Simulation summary

We ran r²SCAN on AlZn₃Sr₂ [Cm, No. 8] and found that its mean Bader basin volume (Sr) is 20.3 Å³, its mean Bader basin volume (Zn) is 26.4 Å³ and its mean Bader basin volume (Al) is 24.7 Å³.

We ran r²SCAN+rVV10 on Al₂CaSr₂Sb₄ [C2/m, No. 12] and found that its reflectance (450 nm) is 42 %, its reflectance (550 nm) is 40 %, its reflectance (633 nm) is 39 % and its reflectance (650 nm) is 39 %.

We ran r²SCAN+rVV10 on C₉H₁₀EuNO₁₂ [P1̄, No. 2] and found that its elastic constant (C24) is 5.2 GPa, its elastic constant (C25) is -2.9 GPa, its elastic constant (C26) is 0.0 GPa, its elastic constant (C34) is 2.8 GPa, its elastic constant (C35) is 1.6 GPa and its elastic constant (C36) is 5.6 GPa.

When Mn₃Sc₂Si [C2, No. 5] is calculated with r²SCAN, the plasma frequency is 1.42 eV, the rms Fermi velocity is 1.27 ×10⁵ m/s, the resistivity times mean free path is 36.1 ×10⁻¹⁶ Ω m², the lowest plasma frequency is 0.91 eV, the highest plasma frequency is 1.84 eV and the resistivity times mean free path along best axis is 24.1 ×10⁻¹⁶ Ω m².

When CaCr₂P₄O₁₄ [P1, No. 1] is calculated with r²SCAN+U, the hole mass (at 3° from a) is 2.5 m_e and the hole mass (at 7° from c) is 28 m_e.

We ran r²SCAN on FeV₄Ge₃ [I4/mcm, No. 140] and found that its mean Bader basin volume (V) is 11.2 Å³, its mean Bader basin volume (Fe) is 12.1 Å³ and its mean Bader basin volume (Ge) is 17.9 Å³.

When SnPt₂Mg₈ [C2/m, No. 12] is calculated with r²SCAN, the shear modulus is 26.5 GPa, the Young's modulus is 68.8 GPa, the Poisson ratio is 0.30, the density is 5.30 g/cm³, the hydrostatic bulk modulus is 54.6 GPa and the universal anisotropy index is 1.3.

We ran r²SCAN on NbTiSi₂Sb₂ [P4mm, No. 99] and found that its shear modulus is 103 GPa, its Young's modulus is 243 GPa, its Poisson ratio is 0.18, its density is 6.74 g/cm³, its hydrostatic bulk modulus is 129 GPa and its universal anisotropy index is 0.16.